Computed values

A copper interstitial defect (Cuᵢ) in alpha-quartz SiO₂ [P3₂21] (total magnetization (μB): 1 for q = 0, 0 for q = -1, metastable minimum for q = -1) was studied in HISS (remark: one charge is never the lowest (negative U); this method missed its lab check), where its transition level above valence band (0/-1) equals 6.64 eV and its transition level below conduction band (0/-1) equals 2.34 eV. W on In's site in zinc-blende InP [F-43m] was studied in r2SCAN+rVV10 with HSE06 band edges (remark: spin-orbit coupling matters here, and is left out; less sure for a partly filled d or f shell), where its transition level above valence band (+1/0) equals 1.15 eV and its transition level below conduction band (+1/0) equals 0.27 eV. Interstitial Al in HfSiO4 [I41/amd] was studied in HSE06 (remark: a lower state may be missing; the host's gap may be too narrow; this method missed its lab check), where its transition level above valence band (+3/+1) equals 4.82 eV and its transition level below conduction band (+3/+1) equals 2.39 eV. Within HSE06, P on Ge's site next to P on Ge's site in diamond-cubic Ge [Fd-3m] (in its lowest form at each charge) (remark: the pair may not be bound) is found to have a transition level above valence band (+2/+1) of 0.19 eV, a pressure coefficient of the transition level's height above the valence band (+2/+1) of 8 meV/GPa and a pressure coefficient of the transition level's depth below the conduction band (+2/+1) of 42 meV/GPa. Within HSE06, substrate-free 1L 1T-HfSe₂ containing an intralayer Hf interstitial (remark: a shallow level, mostly set by the cell's size; depends on the cell's size; the same atoms are lower as another defect; such values missed their lab check) is found to have a transition level above valence band (+1/0) of 1.16 eV, a transition level below conduction band (+1/0) of 0.20 eV and a transition level relative to the vacuum level (+1/0) of -4.98 eV. Hafnium-site phosphorus (P_Hf) in monoclinic HfO₂ [P2₁/c] (total magnetization (μB): 0 for q = +1, 1 for q = 0, metastable minimum for q = +1) was studied in HISS (remark: one charge is never the lowest (negative U); this method missed its lab check), where its transition level above valence band (+1/0) equals 3.84 eV and its transition level below conduction band (+1/0) equals 2.74 eV. Within r2SCAN, interstitial Rh in wurtzite GaN [P63mc] (in its lowest form at each charge) (remark: not checked against measurements) is found to have a transition level above valence band (0/-1) of 1.97 eV, a pressure coefficient of the transition level's height above the valence band (0/-1) of 9 meV/GPa and a pressure coefficient of the transition level's depth below the conduction band (0/-1) of 27 meV/GPa. Aluminum-site iron (Fe_Al) in cubic AlSb was studied in DD-RSH-CAM (remark: spin-orbit coupling matters here, and is left out; less sure for a partly filled d or f shell; this method missed its lab check), where its transition level above valence band (0/-1) equals 0.26 eV and its transition level below conduction band (0/-1) equals 1.53 eV. Interstitial Si in zinc-blende GaSb [F-43m] was studied in HSE06 (remark: an unsure finite-size correction; a lower state may be missing; spin-orbit coupling matters here, and is left out; a charge may not be stable; this method missed its lab check), where its transition level above valence band (+2/+1) equals 0.59 eV, its transition level below conduction band (+2/+1) equals 0.29 eV, its transition level above valence band (+1/0) equals 0.64 eV and its transition level below conduction band (+1/0) equals 0.24 eV. interstitial tungsten embedded within a suspended 2H-phase WSe₂ monolayer subjected to 4% equibiaxial tension was studied in HSE06 (remark: such values missed their lab check), where its transition level above valence band (+1/0) equals 0.48 eV, its transition level below conduction band (+1/0) equals 1.00 eV and its transition level relative to the vacuum level (+1/0) equals -5.11 eV. Ge on Sn's site in free-standing monolayer 1T-SnSe2 was studied in r2SCAN+rVV10 (remark: depends on the cell's size; the carrier is lower when delocalised; one charge is never the lowest in HSE06 (negative U); such values missed their lab check), where its transition level above valence band (+1/0) equals -0.63 eV, its transition level below conduction band (+1/0) equals 1.74 eV and its transition level relative to the vacuum level (+1/0) equals -6.97 eV. the N_O defect in a-In-Ga-Zn-O with a cation ratio of In:Ga:Zn = 2:1:1 (on the O site with neighbors Ga (1.86 Å), Ga (1.88 Å), Zn (2.10 Å) and In (2.14 Å) in the pristine host) was studied in HSE06 (remark: a learned potential made the glass; not checked against measurements, and a related check on crystals missed; one site in one model), where its transition level above valence band (+1/-1) equals 1.30 eV. Interstitial Ru in monoclinic ZrO2 [P21/c] was studied in G0W0 from r2SCAN + r2SCAN relaxation energies (remark: a lower state may be missing; less sure for a partly filled d or f shell; an unsure finite-size correction; the host's gap may be too narrow; not converged with the cell's size; not checked against measurements), where its transition level above valence band (+3/+2) equals 1.93 eV. An oxygen interstitial defect (Oᵢ) in 4H-SiC [P6₃mc] (total magnetization (μB): 1 for q = -1, 0 for q = -2, metastable minimum for q = -1) was studied in HISS (remark: one charge is never the lowest (negative U); this method missed its lab check), where its transition level above valence band (-1/-2) equals 1.14 eV and its transition level below conduction band (-1/-2) equals 2.55 eV. Within r2SCAN+rVV10, substitutional defect Y_Mo in an unsupported 2H-MoSe₂ sheet one monolayer thick (remark: such values missed their lab check) is found to have a transition level above valence band (-1/-2) of 1.56 eV, a transition level below conduction band (-1/-2) of 0.01 eV and a transition level relative to the vacuum level (-1/-2) of -4.02 eV. Within DD-RSH-CAM, a phosphorus interstitial defect (Pᵢ) in zinc-blende GaAs [F4̄3m] (remark: a lower state may be missing; spin-orbit coupling matters here, and is left out; a charge may not be stable; this method missed its lab check) is found to have a transition level above valence band (+1/0) of 0.94 eV, a transition level below conduction band (+1/0) of 0.63 eV, a transition level above valence band (0/-1) of 0.98 eV and a transition level below conduction band (0/-1) of 0.59 eV. Within DD-RSH-CAM, a chlorine interstitial defect (Clᵢ) in cubic GaP (remark: a lower state may be missing; this method missed its lab check) is found to have a transition level above valence band (+1/-1) of 1.64 eV and a transition level below conduction band (+1/-1) of 0.68 eV. Experimentally, Si (Fd-3m) has a defect level below the conduction band of 0.31 eV (for Rh, acceptor, substitutional) and a defect level below the conduction band of 0.32 eV (for Rh, acceptor, substitutional). Within r2SCAN with HSE06 band edges, Rh on Si's site in diamond cubic Si [Fd-3m] (remark: not converged with the cell's size; less sure for a partly filled d or f shell; a charge may not be stable) is found to have a transition level above valence band (0/-1) of 1.09 eV and a transition level below conduction band (0/-1) of 0.05 eV. P adsorbed on free-standing single-layer 2H-MoTe₂ was studied in rev-vdW-DF2 (remark: such values missed their lab check), where its transition level above valence band (0/-1) equals 0.90 eV, its transition level below conduction band (0/-1) equals 0.21 eV and its transition level relative to the vacuum level (0/-1) equals -4.18 eV. Within r2SCAN with HSE06 band edges, silicon-site calcium (Ca_Si) in zinc-blende Ge₀.₅Si₀.₅ (remark: a charge may not be stable) is found to have a transition level above valence band (-1/-2) of 0.72 eV and a transition level below conduction band (-1/-2) of 0.37 eV. substitutional Re on the Mo site of freestanding single-layer Janus MoSSe (2H phase) was studied in r2SCAN+rVV10 with spin–orbit coupling (remark: such values missed their lab check), where its transition level above valence band (+1/0) equals 1.09 eV, its transition level below conduction band (+1/0) equals 0.50 eV, its transition level relative to the vacuum level (+1/0) equals -4.72 eV, its transition level above valence band (0/-1) equals 1.87 eV, its transition level below conduction band (0/-1) equals -0.27 eV and its transition level relative to the vacuum level (0/-1) equals -3.95 eV. Within dielectric-dependent range-separated hybrid r2SCAN, Fe_W–H_ad complex in free-standing monolayer 2H-WS₂ (remark: a charge is only barely stable; such values missed their lab check) is found to have a transition level above valence band (-1/-2) of 2.89 eV, a transition level below conduction band (-1/-2) of 0.04 eV and a transition level relative to the vacuum level (-1/-2) of -3.55 eV. Within HSE06, S on O's site in HfZrO4 [P21] (an ordered alloy, on the 2a site with 2 Zr + 1 Hf + 1 O neighbours at a mean 2.21 Å) (remark: a charge may not be stable; the host's gap may be too narrow) is found to have a transition level above valence band (+4/+2) of 1.41 eV, a transition level below conduction band (+4/+2) of 4.34 eV, a transition level above valence band (+2/0) of 1.96 eV, a transition level below conduction band (+2/0) of 3.79 eV, a transition level above valence band (0/-1) of 5.36 eV and a transition level below conduction band (0/-1) of 0.39 eV. Within DD-r2SCAN, interstitial Co in α-Al2O3 [R-3c] (net spin 0 μB at charge -1 and 1 μB at charge -2) is found to have a transition level above valence band (-1/-2) of 8.66 eV and a transition level below conduction band (-1/-2) of 1.49 eV. an adatom of Pt on free-standing monolayer arsenene (buckled honeycomb) was studied in rev-vdW-DF2 (remark: depends on the cell's size; such values missed their lab check), where its transition level above valence band (-1/-2) equals 2.20 eV, its transition level below conduction band (-1/-2) equals -0.64 eV and its transition level relative to the vacuum level (-1/-2) equals -3.29 eV. Within DD-RSH-CAM, sulfur-site antimony (Sb_S) in wurtzite CdS [P6₃mc] (remark: this method missed its lab check) is found to have a transition level above valence band (+3/+1) of 0.99 eV, a transition level below conduction band (+3/+1) of 1.82 eV, a transition level above valence band (+1/0) of 0.99 eV, a transition level below conduction band (+1/0) of 1.82 eV, a transition level above valence band (0/-1) of 1.66 eV and a transition level below conduction band (0/-1) of 1.15 eV. In-substitutional Ga in freestanding ML InSe was studied in r2SCAN+rVV10 (remark: the carrier is lower when delocalised; such values missed their lab check), where its transition level above valence band (+2/+1) equals -1.04 eV, its transition level below conduction band (+2/+1) equals 3.11 eV and its transition level relative to the vacuum level (+2/+1) equals -7.31 eV. Within HSE06, a molybdenum interstitial defect (Moᵢ) in C-type Y₂O₃ (remark: a lower state may be missing; less sure for a partly filled d or f shell; the host's gap may be too narrow; this method missed its lab check) is found to have a transition level above valence band (+5/+4) of 1.06 eV, a transition level below conduction band (+5/+4) of 4.59 eV, a transition level above valence band (+4/+3) of 1.42 eV, a transition level below conduction band (+4/+3) of 4.24 eV, a transition level above valence band (+3/+2) of 2.95 eV and a transition level below conduction band (+3/+2) of 2.70 eV. A ruthenium interstitial defect (Ruᵢ) in bixbyite In₂O₃ [Ia3̄] was studied in HSE06 (remark: a lower state may be missing; less sure for a partly filled d or f shell; a charge may not be stable; an unsure finite-size correction; the carriers may be the host's own; the host's gap may be too narrow; this method missed its lab check), where its transition level above valence band (+5/+4) equals 0.14 eV and its transition level below conduction band (+5/+4) equals 2.47 eV. Within G0W0 from r2SCAN + r2SCAN relaxation energies, interstitial Mo in Dy2O3 [Ia-3] (remark: a lower state may be missing; less sure for a partly filled d or f shell; an unsure finite-size correction; the host's gap may be too narrow; not converged with the cell's size; not checked against measurements) is found to have a transition level above valence band (+6/+5) of 0.89 eV. Co on Pt's site in free-standing monolayer 1T-PtS2 was studied in dielectric-dependent range-separated hybrid r2SCAN (remark: such values missed their lab check), where its transition level above valence band (0/-1) equals 1.48 eV, its transition level below conduction band (0/-1) equals 1.69 eV and its transition level relative to the vacuum level (0/-1) equals -5.79 eV. Within G0W0 from r2SCAN + r2SCAN relaxation energies, gallium-site nickel (Ni_Ga) in β-Ga₂O₃ (4i Wyckoff site, 6 O neighbours, mean distance 2.00 Å) (remark: less sure for a partly filled d or f shell; the host's gap may be too narrow; not converged with the cell's size; not checked against measurements) is found to have a transition level above valence band (+1/0) of 1.84 eV.